| Crystal | System | Functional | Remark | Q_B(Ni) [e] | M_tot [Bohr magnetons] |
|---|---|---|---|---|---|
| extra Ni atom in OSG (SiCOH) with a CH3:Si ratio of 1:3 | q = +2, ensemble mean over amorphous models, lowest-energy site in each | r²SCAN | the glass is a bond-switching model | 1.36 | 2 |